- monoclinic hafnia, substitutional Ca on the Hf site next to substitutional Nb on the Hf site, charge -2, spin 1/2, about C1 symmetry, nucleus: Nb with 7 O at 1.95 to 2.27 Å, part of the defect and with the most spin: PBEsol on HSE06 geometries (remark: not checked against measurements) nuclear quadrupole coupling constant for niobium-93 -99.0 MHz
- monoclinic zirconium dioxide, substitutional Nb on the Zr site next to substitutional Sc on the Zr site, charge -1, spin 1/2, about C1 symmetry, nucleus: Nb with 7 O at 1.96 to 2.31 Å, part of the defect and with the most spin: r2SCAN on HSE06 geometries (remark: not checked against measurements) nuclear quadrupole coupling constant for niobium-93 115 MHz